{"formula": "RbAuSeS2(1 1 0) surface", "sg": "C2/c", "case": "slab thickness = 10.9 Å", "xc": "DFT (PBEsol)", "surface energy per unit area [J/m²]": 0.17}
{"formula": "Cs2SnCl2At2(1 0 0) surface", "sg": "I4/mmm", "case": "slab thickness = 11.1 Å", "xc": "hybrid DFT (HSE06)", "surface energy per unit area [J/m²]": 0.11}
{"formula": "Cu2ZrS3(1 0 0) surface", "sg": "C2/m", "case": "slab thickness = 9.1 Å", "xc": "HISS", "remark": "doubtful: it includes the strain energy of another functional's geometry", "surface energy per unit area [J/m²]": 0.27}
{"formula": "Sr2ZnNAs(0 1 0) surface", "sg": "P21/m", "case": "slab thickness = 8.0 Å", "xc": "MS-PBEl", "remark": "doubtful: it includes the strain energy of another functional's geometry", "surface energy per unit area [J/m²]": 0.90}
{"formula": "TaCo3(1 0 0) surface", "sg": "I4/mmm", "case": "slab thickness = 7.2 Å", "xc": "DFT (PBEsol)", "surface energy per unit area [J/m²]": 3.27}
{"formula": "KPbP(11-20) surface", "sg": "P63mc", "case": "slab thickness = 6.2 Å", "xc": "SevenNet-l3i5 (machine-learned potential)", "surface energy per unit area [J/m²]": 0.30}
{"formula": "MgScAu2Si2(11-20) surface", "sg": "P-6m2", "case": "slab thickness = 6.3 Å", "xc": "DFT (PBEsol)", "surface energy per unit area [J/m²]": 1.43}
{"formula": "Ru2AgCu3", "sg": "Amm2", "case": "(010) surface, 6.3 Å film", "xc": "SevenNet-0 (machine-learned potential)", "surface energy per unit area [J/m²]": 1.71}
{"formula": "L12 AgCu3(1 1 1) surface", "case": "slab thickness = 6.4 Å", "xc": "EAM (force field)", "surface energy per unit area [J/m²]": 1.07}
{"formula": "Na6OTe2(10-10) surface", "sg": "P-3m1", "case": "slab thickness = 11.8 Å", "xc": "MACE-MPA-0 (machine-learned potential)", "surface energy per unit area [J/m²]": 0.35}
{"formula": "Ca5Ag", "sg": "C2/m", "case": "(100) surface, 12.1 Å film", "xc": "DFT (r2SCAN)", "surface energy per unit area [J/m²]": 0.53}
{"formula": "HfTaC2(1 0 0) surface", "sg": "P4/nmm", "case": "slab thickness = 9.6 Å", "xc": "HSE12s", "remark": "doubtful: it includes the strain energy of another functional's geometry", "surface energy per unit area [J/m²]": 3.79}
{"formula": "CoPtZn2", "sg": "Fm-3m", "case": "(110) surface, 4.2 Å film", "xc": "LDA+SOC", "remark": "doubtful: it includes the strain energy of another functional's geometry", "surface energy per unit area [J/m²]": 1.92}
{"formula": "Ba4IrCuZn2(11-20) surface", "sg": "P-6m2", "case": "slab thickness = 8.9 Å", "xc": "HSEsol", "remark": "doubtful: it includes the strain energy of another functional's geometry", "surface energy per unit area [J/m²]": 0.54}
{"formula": "Pb8Te", "sg": "I4/mmm", "case": "(001) surface, 7.5 Å film", "xc": "PET-MAD-S 1.6 (machine-learned potential)", "surface energy per unit area [J/m²]": 0.32}
{"formula": "HgZn3S4(11-20) surface", "sg": "P3m1", "case": "slab thickness = 3.9 Å", "xc": "DFT-LDA", "remark": "doubtful: it includes the strain energy of another functional's geometry", "surface energy per unit area [J/m²]": 0.40}
{"formula": "SrCu2SiS4(1 0 0) surface", "sg": "I-42m", "case": "slab thickness = 15.3 Å", "xc": "SG4", "remark": "doubtful: it includes the strain energy of another functional's geometry", "surface energy per unit area [J/m²]": 0.41}
{"formula": "Li2ZrF6(10-11) surface", "sg": "P-31m", "case": "slab thickness = 12.6 Å", "xc": "SOGGA", "remark": "doubtful: it includes the strain energy of another functional's geometry", "surface energy per unit area [J/m²]": 0.37}
{"formula": "Gd2O2Te(1 0 1) surface", "sg": "I4/mmm", "case": "slab thickness = 11.2 Å", "xc": "DFT (r2SCAN)", "surface energy per unit area [J/m²]": 0.99}
{"formula": "PtPd4Cu4(0 0 1) surface", "sg": "I4/mmm", "case": "slab thickness = 5.6 Å", "xc": "HSEsol", "remark": "doubtful: it includes the strain energy of another functional's geometry", "surface energy per unit area [J/m²]": 1.75}
{"formula": "KGaSe2", "sg": "C2/c", "case": "(001) surface, 5.4 Å film", "xc": "PET-OMat-S (machine-learned potential)", "surface energy per unit area [J/m²]": 0.25}
{"formula": "ScO", "sg": "R-3m", "case": "(11-20) surface, 8.2 Å film", "xc": "HISS", "remark": "doubtful: it includes the strain energy of another functional's geometry", "surface energy per unit area [J/m²]": 1.24}
{"formula": "RuNi4Al5", "sg": "P4/m", "case": "(101) surface, 10.7 Å film", "xc": "DFT-LDA", "remark": "doubtful: it includes the strain energy of another functional's geometry", "surface energy per unit area [J/m²]": 2.50}
{"formula": "Pt4Cu3Al", "sg": "C2/m", "case": "(100) surface, 7.9 Å film", "xc": "PET-OMat-S (machine-learned potential)", "surface energy per unit area [J/m²]": 1.73}
{"formula": "Ti4Mo(0 1 0) surface", "sg": "P21/m", "case": "slab thickness = 6.5 Å", "xc": "DFT (r2SCAN)", "surface energy per unit area [J/m²]": 2.11}
{"formula": "MgPtPdAl(1 1 0) surface", "sg": "F-43m", "case": "slab thickness = 4.4 Å", "xc": "HISS", "remark": "doubtful: it includes the strain energy of another functional's geometry", "surface energy per unit area [J/m²]": 1.24}
{"formula": "NiAsS(0 1 0) surface", "sg": "Pca21", "case": "slab thickness = 5.6 Å", "xc": "DFT (PBEsol)", "surface energy per unit area [J/m²]": 0.86}
{"formula": "Sn3TeSe3", "sg": "P21/m", "case": "(001) surface, 11.6 Å film", "xc": "hybrid DFT (HSE06)", "remark": "doubtful: it includes the strain energy of another functional's geometry", "surface energy per unit area [J/m²]": 0.15}
{"formula": "Mg2CdS3(0 1 0) surface", "sg": "Fdd2", "case": "slab thickness = 6.0 Å", "xc": "PET-OMAD-S (machine-learned potential)", "surface energy per unit area [J/m²]": 0.55}
{"formula": "Fr2TlAlF6", "sg": "Fm-3m", "case": "(110) surface, 9.6 Å film", "xc": "DFT (r2SCAN)", "surface energy per unit area [J/m²]": 0.33}
{"formula": "Cs2Cd2SPo2(0 1 0) surface", "sg": "C2/m", "case": "slab thickness = 11.8 Å", "xc": "hybrid DFT (HSE06)", "surface energy per unit area [J/m²]": 0.25}
{"formula": "Pd6Ge2As(10-10) surface", "sg": "P-62m", "case": "slab thickness = 11.9 Å", "xc": "HSE03", "remark": "doubtful: it includes the strain energy of another functional's geometry", "surface energy per unit area [J/m²]": 1.32}